DFT results

Crystal	Space group	Functional	Result
B₂GaRu₅Zr₂	P4/mbm, No. 127	DFT-r2SCAN	interband ε2 (3 eV) 20; interband ε2 (5 eV) 13
CHfTiZn	R3m, No. 160	DFT-r2SCAN	interband ε2 (3 eV) 15; interband ε2 (5 eV) 12
Pd₅PtSc₆	Immm, No. 71	DFT-r2SCAN	interband ε2 (0.5 eV) 21; interband ε2 (0.75 eV) 12; interband ε2 (1 eV) 15; interband ε2 (1.25 eV) 9.4; interband ε2 (1.5 eV) 6.9; interband ε2 (2 eV) 4.9
Al₄CuLa₂Zn₃	P-4m2, No. 115	DFT-r2SCAN	interband ε2 (3 eV) 15; interband ε2 (5 eV) 8.4
Ti4Mo3Pd	Pmmm	DFT-r2SCAN	interband ε2 (0.5 eV) 109; interband ε2 (0.75 eV) 58; interband ε2 (1 eV) 44; interband ε2 (1.25 eV) 34; interband ε2 (1.5 eV) 26; interband ε2 (2 eV) 23
Sr2GaSnBi	Pmmn	r2SCAN+rVV10	interband ε2 (0.5 eV) 3.6; interband ε2 (0.75 eV) 22; interband ε2 (1 eV) 16; interband ε2 (1.25 eV) 10; interband ε2 (1.5 eV) 12; interband ε2 (2 eV) 17
Ba₂MgZn₅	P1, No. 1	DFT-r2SCAN	interband ε2 (0.5 eV) 72; interband ε2 (0.75 eV) 53; interband ε2 (1 eV) 41; interband ε2 (1.25 eV) 31; interband ε2 (1.5 eV) 24; interband ε2 (2 eV) 17
Mg3PtN	Pm-3m	DFT-r2SCAN	interband ε2 (3 eV) 9.6; interband ε2 (5 eV) 4.8
Al₅Se₈	F-43m, No. 216	DFT-r2SCAN	interband ε2 (3 eV) 0.60; interband ε2 (5 eV) 10
LaO₂SbY	I4mm, No. 107	DFT-r2SCAN	interband ε2 (0.5 eV) 0.22; interband ε2 (0.75 eV) 0.06; interband ε2 (1 eV) 0.02; interband ε2 (1.25 eV) 0.18; interband ε2 (1.5 eV) 0.43; interband ε2 (2 eV) 0.31
Pt₂RhTa	Amm2, No. 38	DFT-r2SCAN	interband ε2 (0.5 eV) 40; interband ε2 (0.75 eV) 34; interband ε2 (1 eV) 34; interband ε2 (1.25 eV) 33; interband ε2 (1.5 eV) 29; interband ε2 (2 eV) 33
Mg4Au2Ga3	P-1	DFT-r2SCAN	interband ε2 (0.5 eV) 104; interband ε2 (0.75 eV) 70; interband ε2 (1 eV) 57; interband ε2 (1.25 eV) 45; interband ε2 (1.5 eV) 34; interband ε2 (2 eV) 24
NbPSc	Pnma, No. 62	DFT-r2SCAN	interband ε2 (0.5 eV) 27; interband ε2 (0.75 eV) 32; interband ε2 (1 eV) 26; interband ε2 (1.25 eV) 24; interband ε2 (1.5 eV) 23; interband ε2 (2 eV) 23
Mg4NiRh	I422	DFT-r2SCAN	interband ε2 (0.5 eV) 35; interband ε2 (0.75 eV) 20; interband ε2 (1 eV) 22; interband ε2 (1.25 eV) 16; interband ε2 (1.5 eV) 15; interband ε2 (2 eV) 12
Fe2MnGa	P4/mmm	DFT-r2SCAN	interband ε2 (0.5 eV) 55; interband ε2 (0.75 eV) 57; interband ε2 (1 eV) 60; interband ε2 (1.25 eV) 40; interband ε2 (1.5 eV) 32; interband ε2 (2 eV) 21
SrMg2	Imma	DFT-r2SCAN	interband ε2 (0.5 eV) 95; interband ε2 (0.75 eV) 50; interband ε2 (1 eV) 32; interband ε2 (1.25 eV) 25; interband ε2 (1.5 eV) 16; interband ε2 (2 eV) 6.9
2H-niobium(IV) selenide	P6₃/mmc, No. 194	r2SCAN+rVV10	interband ε2 (3 eV) 8.3; interband ε2 (5 eV) 13
Ba₄FSn₂	I4/mmm, No. 139	DFT-r2SCAN	interband ε2 (3 eV) 7.2; interband ε2 (5 eV) 4.0
La3Rh3Ga8	C2/m	DFT-r2SCAN	interband ε2 (3 eV) 14; interband ε2 (5 eV) 9.0
BaIrSb₂	R-3m, No. 166	r2SCAN+rVV10	interband ε2 (3 eV) 10; interband ε2 (5 eV) 11
NbRu₂Sc	Fm-3m, No. 225	DFT-r2SCAN	interband ε2 (0.5 eV) 89; interband ε2 (0.75 eV) 47; interband ε2 (1 eV) 28; interband ε2 (1.25 eV) 27; interband ε2 (1.5 eV) 29; interband ε2 (2 eV) 30
Y2NiAl2	Immm	DFT-r2SCAN	interband ε2 (0.5 eV) 45; interband ε2 (0.75 eV) 33; interband ε2 (1 eV) 35; interband ε2 (1.25 eV) 27; interband ε2 (1.5 eV) 20; interband ε2 (2 eV) 16
As₂BNi₆	P-62m, No. 189	DFT-r2SCAN	interband ε2 (0.5 eV) 22; interband ε2 (0.75 eV) 33; interband ε2 (1 eV) 40; interband ε2 (1.25 eV) 36; interband ε2 (1.5 eV) 31; interband ε2 (2 eV) 29
CuIrMg₃PdY₃	P-6, No. 174	DFT-r2SCAN	interband ε2 (0.5 eV) 93; interband ε2 (0.75 eV) 60; interband ε2 (1 eV) 42; interband ε2 (1.25 eV) 25; interband ε2 (1.5 eV) 21; interband ε2 (2 eV) 17